Simulation summary

As2W (C2/m, monoclinic), neutral As vacancy (6-fold site), 36-atom host supercell, As-rich regime
functional: DFT-PBE
formation energy: 1.23 eV

(11-20) ordered CsBr0.5Cl0.5 surface (R-3m, rhombohedral), slab thickness = 10.0 Å
functional: HSE06@PBE
ionization energy: 6.23 eV

C2N2Nb3V (P3m1, trigonal), Cl incorporated on the C sublattice (next to 3 Nb and 3 V), x_Cl = 25%
functional: DFT-PBE
density of states within about 0.4 eV of the Fermi level: 0.599 states/eV per atom
spin polarisation near the Fermi level: 11.21 %
net spin moment of the cell: 1.69 μB
largest spin moment on one atom: 0.983 μB

OSr, (001) surface slab, roughly 13 angstroms thick
functional: DFT-PBEsol
ionization energy: 3.64 eV

InAlNSb (P3m1), neutral Sb-on-Al antisite, 36-atom cell
functional: DFT-r2SCAN
density of states within about 0.4 eV of the Fermi level: 0.197 states/eV per atom

rock salt CsH
functional: DFT-PBEsol
calculated band gap: 2.05 eV
experimental value: band gap = 4.4 eV (at zero pressure)

ClNa, (110) surface slab, ≈8 Å thick, Na → K substitution at the outermost Na sites
functional: LAK
electron affinity: 0.86 eV

low quartz (O2Si), (0001) surface plane, slab thickness = 5.4 Å
functional: DFT-r2SCAN
electron affinity: 4.47 eV
experimental value: O2Si (amorphous): electron affinity = 0.9 eV (300 K, approximate)

ordered Hf0.5Zr0.5S2 (P-3m1, trigonal), Se incorporated on the S sublattice (next to 3 Hf), 1/16 substitution
functional: DFT (LDA)
remark: doubtful: it includes the strain energy of another functional's geometry
substitution energy: 0.68 eV

Sb2SeTe2 (R3m, rhombohedral), atomically thin sheet, 3 layers thick
functional: HSE06@PBE
remark: doubtful
ionization energy: 4.26 eV

O4SbTa (Pc, monoclinic)
functional: DFT-PBEsol
formation energy: -2.25 eV/atom

rhombohedral graphite (C), -0.75% biaxial strain in the (0001) plane
functional: DFT-PBE
calculated gap between filled and empty levels: 0.061 eV

KZnP (P63/mmc), neutral K vacancy, under -1% of biaxial strain in the (0001) plane, 24-atom cell, from the pure elements
functional: DFT-PBE
formation energy: 1.61 eV

ordered Ta0.5Nb0.5S0.5Se1.5 (P3m1, trigonal)
functional: PBE+D3(BJ)
lattice constant a: 3.395 Å
lattice constant c: 24.37 Å

As2AuCo (P-3m1, trigonal)
functional: DFT-PBE
density of states within about 0.2 eV of the Fermi level: 0.717 states/eV per atom
mean Fermi velocity: 3.939 10⁵ m/s
shear modulus (Hill average): 11.91 GPa
Young's modulus (Hill average): 34.48 GPa
elastic constant C11: 146.9 GPa
elastic constant C12: 101.5 GPa

S8VW3 (Pmm2, orthorhombic)
functional: DFT (LDA)
density of states within about 0.4 eV of the Fermi level: 0.236 states/eV per atom

CaMn2Te3 (P-3m1, trigonal)
functional: DFT-PBEsol
remark: not the ground state
density of states within about 0.4 eV of the Fermi level: 0.392 states/eV per atom
spin polarisation near the Fermi level: 3.47 %
largest spin moment on one atom: 4.272 μB

(001) rock salt NTh surface (Fm-3m, cubic), slab thickness = 12.8 Å
functional: MACE-MPA-0 (machine-learned potential)
surface energy: 1.04 J/m2

ordered GaSe0.75S0.25 (P3m1, trigonal), As incorporated on the S sublattice, 1/4 substitution
functional: PBE+D3(BJ)
remark: doubtful
net spin moment of the cell: 0.218 μB
largest spin moment on one atom: 0.030 μB

As6BGa5 (Pmm2, orthorhombic)
functional: DFT-PBEsol
lattice constant a: 3.904 Å
lattice constant b: 11.78 Å
lattice constant c: 5.544 Å

Hf2S5SeZr (P3m1, trigonal), Sb incorporated on the Se sublattice, 1/4 substitution
functional: r²SCAN+D3(BJ)
lattice constant a: 3.651 Å
lattice constant c: 17.92 Å
mean distance from the doped site to its 3 nearest neighbours: 2.932 Å
change in volume per atom: 0.638 %

SrPtGe3 (I4mm), (100) surface, 6.7 Å film
functional: DFT-PBEsol
work function: 3.97 eV

(100) ordered In0.2Ga0.2Al0.6As surface (Imm2, orthorhombic), slab thickness = 6.1 Å
functional: DFT-PBEsol
remark: doubtful
work function: 5.01 eV

Y3AlN4 (P-43m), neutral N vacancy, 32-atom cell, from the pure elements
functional: SevenNet-l3i5 (machine-learned potential)
formation energy: 3.13 eV